Simulation summary

- TiCaH4 (space group R-3m): r2SCAN meta-GGA formation enthalpy -0.50 eV/atom
- Al3NiCoIrZr3 (space group P-6), +3.6% (0001) biaxial strain: DFT-LDA mean density of states in a window of roughly ±0.2 eV centred on E_F 0.525 states/eV per atom
- Si2H7NS (space group Cc): r²SCAN+rVV10 V/N 11.9 A^3/atom
- Sn2NbTaY2 (space group P-4m2): PBEsol+DMFT maximum long-time d-shell magnetic moment in the paramagnetic phase 0.102 Bohr magnetons, maximum short-time (τ = 0) d-shell moment 1.730 Bohr magnetons, mass enhancement m*/m 1.022
- Ga2PtLa (space group Cmcm): GGA-PBEsol calculated VBM–CBM gap 0.00 eV
- Al3Co2Ta (space group P4/mmm): r2SCAN meta-GGA mean density of states in a window of roughly ±0.2 eV centred on E_F 0.453 states/eV per atom
- SnPt2S4Se2 (space group P3m1): r²SCAN+rVV10 formation enthalpy -0.48 eV/atom
- NbTaCr2C4 (space group R-3m), R-3m-ordered, unlike-pair fraction 40%: PBEsol+DMFT maximum long-time d-shell magnetic moment in the paramagnetic phase 1.382 Bohr magnetons, maximum short-time (τ = 0) d-shell moment 2.289 Bohr magnetons, mass enhancement m*/m 3.074